First-principles data

Crystal	Symmetry	Case	Functional	Remark	Result
CaPt2AlSi	P4/nmm	(100) surface, 12.4 Å film	hybrid DFT (HSE06)	-	D(E) averaged from about 0.2 eV below to about 0.2 eV above EF 0.397 states/eV per atom
trigonal TiMo3Si2C6	P3m1, trigonal	Ti-site Zr, 1 out of 4	hybrid DFT (HSE06)	-	D(E) averaged from about 0.4 eV below to about 0.4 eV above EF 0.270 states/eV per atom
orthorhombic CsRbPdS2	Imm2, orthorhombic	neutral Pd vacancy, 35 atoms/cell	DFT (r2SCAN)	-	net spin magnetic moment per cell 2 μ_B; largest on-site spin moment 0.330 μ_B
PtAuBi2	R-3m	(11-20) surface, 8.0 Å film	WC	doubtful: it includes the strain energy of another functional's geometry	γ_surf 0.7 J/m^2
TlInF3	C2/m	(110) surface, 8.4 Å film	hybrid DFT (HSE06)	-	E_vac − E_VBM 6.6 eV
TiPt4	-	(001) film, about 14 Å thick (on the ordered crystal's own axes), with Ir for the outermost Pt	HISS+SOC	-	E_vac − EF 4.5 eV
monoclinic InAuAs2	C2/m, monoclinic	-	hybrid DFT (HSE06)	doubtful: it includes the strain energy of another functional's geometry	enthalpy of formation -0.1 eV/atom
cubic Rh7Ga	Fm-3m, cubic	neutral Rh vacancy (next to 12 Rh), 32 atoms/cell	DFT (PBEsol)	-	D(E) averaged from about 0.4 eV below to about 0.4 eV above EF 1.069 states/eV per atom
hexagonal Zr3GeN2	P6_3/mmc, hexagonal	-	HSE12s	-	D(E) averaged from about 0.4 eV below to about 0.4 eV above EF 0.288 states/eV per atom
Ta2RuFe3	P63/mmc	(10-10) surface, 12.4 Å film	DFT (PBEsol)	doubtful	D(E) averaged from about 0.2 eV below to about 0.2 eV above EF 1.189 states/eV per atom; near-EF spin polarization -16.20 %; largest on-site spin moment 2.222 μ_B
orthorhombic SrCaHgAs2	Cmc2_1, orthorhombic	-	DFT (PBEsol)	-	enthalpy of formation -0.9 eV/atom
tetragonal ordered Zr2.5Ti0.5Zn2	P4/mmm, tetragonal	neutral Zn vacancy (site 1 of 2), 40 atoms/cell	vdW-DF3-opt1	-	D(E) averaged from about 0.4 eV below to about 0.4 eV above EF 0.938 states/eV per atom